DFT results

According to GGA-PBEsol, Cd<sub>4</sub>LaZn (Pmma, orthorhombic) has an electronic DOS in a window of about ±0.4 eV centered on the Fermi energy of 0.399 states/eV per atom. According to GGA-PBEsol, BeCu<sub>2</sub>GeSe<sub>4</sub> (Ama2, orthorhombic) has an electronic DOS in a window of about ±0.4 eV centered on the Fermi energy of 0.361 states/eV per atom. At the optB86b-vdW+SOC level, TaWAl<sub>10</sub> (P312, trigonal) shows an electronic DOS in a window of about ±0.4 eV centered on the Fermi energy of 0.366 states/eV per atom. At the LDA level, HfZr<sub>2</sub>Pd<sub>4</sub>Ge<sub>2</sub>Si<sub>2</sub> (Immm, orthorhombic) shows an electronic DOS in a window of about ±0.4 eV centered on the Fermi energy of 0.371 states/eV per atom. At the HSE level, Sr<sub>2</sub>NiO<sub>3</sub>I (P4/nmm, tetragonal) shows an electronic DOS in a window of about ±0.4 eV centered on the Fermi energy of 0.194 states/eV per atom, a spin polarization near the Fermi level of 52.69 % and a largest on-site spin moment of 1.141 μB. At the r²SCAN level, Mn<sub>4</sub>P<sub>3</sub> (C2/m, monoclinic) (P = 12 GPa) shows an electronic DOS in a window of about ±0.4 eV centered on the Fermi energy of 0.460 states/eV per atom, a spin polarization near the Fermi level of -20.32 % and a largest on-site spin moment of 2.791 μB. According to r2SCAN+rVV10, TaSn2PtS8 (P2/m) (remark: doubtful: the average over energy may be far from the value at the Fermi level itself, and can even change the other way) has an electronic DOS in a window of about ±0.4 eV centered on the Fermi energy of 0.230 states/eV per atom. In experiments on Mn2N (Pbcn), the ordered moment is 1.6 μB (orthorhombic, for Mn, 120 K). According to LDA, ζ-Mn<sub>2</sub>N has an electronic DOS in a window of about ±0.4 eV centered on the Fermi energy of 0.690 states/eV per atom, a spin polarization near the Fermi level of 4.77 % and a largest on-site spin moment of 2.274 μB. According to TASK, RhIn<sub>3</sub> (P4<sub>2</sub>/mnm, tetragonal) (P = 2 GPa) has an electronic DOS in a window of about ±0.4 eV centered on the Fermi energy of 0.264 states/eV per atom. At the r2SCAN+rVV10 level, Na4Co3IrTe8 (R-3m) (on the lattice of Ag4Co3IrTe8) shows an electronic DOS in a window of about ±0.4 eV centered on the Fermi energy of 0.240 states/eV per atom. According to GGA-PBEsol, YNiSe<sub>3</sub> (Pnma, orthorhombic) has an electronic DOS in a window of about ±0.4 eV centered on the Fermi energy of 0.397 states/eV per atom. When MnB2 (P6/mmm) is measured, the ordered moment is 2.6 μB (for Mn, 77 K). According to WC, MnB2 (P6/mmm) has an electronic DOS in a window of about ±0.4 eV centered on the Fermi energy of 0.272 states/eV per atom and a largest on-site spin moment of 2.175 μB. According to r²SCAN, Nb2Co2GeSi (Pmc21) has an electronic DOS in a window of about ±0.4 eV centered on the Fermi energy of 0.500 states/eV per atom. According to HSE, Eu4MgZn3Ge4 (Imm2) has an electronic DOS in a window of about ±0.4 eV centered on the Fermi energy of 0.143 states/eV per atom, a spin polarization near the Fermi level of 51.95 % and a largest on-site spin moment of 6.952 μB. According to GGA-PBEsol, MnCuCo4Sn2 (P4/mmm) (+0.75% biaxial strain in the (001) plane) has an electronic DOS in a window of about ±0.4 eV centered on the Fermi energy of 0.942 states/eV per atom, a spin polarization near the Fermi level of -17.14 %, a largest on-site spin moment of 3.051 μB, an energy relative to the unstrained structure of 0.013 meV/atom and an average in-plane normal stress (+ tensile, − compressive) of 0.185 GPa. According to GGA-PBEsol, Li<sub>14</sub>MnCuO<sub>9</sub> (P3, trigonal) (+2% (0001) biaxial strain) has an electronic DOS in a window of about ±0.4 eV centered on the Fermi energy of 0.392 states/eV per atom, a spin polarization near the Fermi level of 53.00 %, a largest on-site spin moment of 3.250 μB, an energy relative to the unstrained structure of 2.996 meV/atom and an average in-plane normal stress (+ tensile, − compressive) of 2.784 GPa. According to vdW-DF2, TiMo<sub>3</sub>S<sub>6</sub>Te<sub>2</sub> (P3m1, trigonal) (-0.8% (0001) biaxial strain) has an electronic DOS in a window of about ±0.4 eV centered on the Fermi energy of 0.236 states/eV per atom. At the GGA-PBEsol level, Ba3Nb2SnO9 (P-3m1) (+2% biaxial strain in the (10-10) plane, other dimensions held) shows an electronic DOS in a window of about ±0.4 eV centered on the Fermi energy of 0.294 states/eV per atom, an energy relative to the unstrained structure of 12.32 meV/atom and an average in-plane normal stress (+ tensile, − compressive) of 7.243 GPa. At the HSEsol level, ZnCuAg<sub>3</sub> (Cm, monoclinic) shows an electronic DOS in a window of about ±0.4 eV centered on the Fermi energy of 0.227 states/eV per atom. At the r2SCAN+SOC level, La8Pt2Se2TeS3 (C2/m) (-0.75% biaxial strain in the (100) plane) shows an electronic DOS in a window of about ±0.4 eV centered on the Fermi energy of 0.638 states/eV per atom. At the GGA-PBEsol level, Rh<sub>6</sub>CuNiAl<sub>4</sub> (I4/mmm, tetragonal) (-2.4% (001) biaxial strain) shows an electronic DOS in a window of about ±0.4 eV centered on the Fermi energy of 0.717 states/eV per atom, a spin polarization near the Fermi level of -22.01 %, a largest on-site spin moment of 0.769 μB and an average in-plane normal stress (+ tensile, − compressive) of -6.670 GPa. According to rVV10, C18H8N4Te2 (C2/m) (-1% biaxial strain in the (001) plane) has an electronic DOS in a window of about ±0.4 eV centered on the Fermi energy of 0.160 states/eV per atom, an energy relative to the unstrained structure of 0.341 meV/atom and an average in-plane normal stress (+ tensile, − compressive) of -0.501 GPa. According to OFR2, LaMn<sub>2</sub>Si<sub>2</sub>N (Cmmm, orthorhombic) (+0.5% axial strain in the [100] direction) has an electronic DOS in a window of about ±0.4 eV centered on the Fermi energy of 0.573 states/eV per atom and a largest on-site spin moment of 2.248 μB. At the r2SCAN+rVV10 level, CrHfCN (Imma, orthorhombic) shows an electronic DOS in a window of about ±0.4 eV centered on the Fermi energy of 0.188 states/eV per atom, a spin polarization near the Fermi level of 42.12 % and a largest on-site spin moment of 2.509 μB.